| crystal | space group | theory | result |
|---|---|---|---|
| F6 Fe1 Y1 | R-3 | r2SCAN+U | E(VB) − E(VB−1) in the spin channel of the valence-band maximum 0.00 eV |
| LiSr3In2 | P-3m1 | r²SCAN | average Bader volume of Li 5.4 Å³; average Bader volume of Sr 24.1 Å³; average Bader volume of In 63.8 Å³ |
| B2 Cr1 Ta2 | P4/mbm | r²SCAN | cell volume per atom 11.3 Å3/atom |
| Co2 Se2 Y7 | Imm2 | r²SCAN | minimum yttrium–cobalt bond distance d_min 2.83 Å; minimum yttrium–selenium bond distance d_min 2.98 Å |